With r2SCAN, we obtain for IrLaSiP (P4/nmm) a lattice constant a of 4.148 Å and a lattice constant c of 9.309 Å. With r²SCAN+D3(BJ), we obtain for Sn3Nb2S7Se3 (Cm) a lattice constant a of 13.54 Å, a lattice constant b of 3.608 Å, a lattice constant c of 14.51 Å, a density of 4.710 g/cm³, a mean distance to the nearest neighbour of 2.518 Å and a β of the conventional cell of 93.57 °.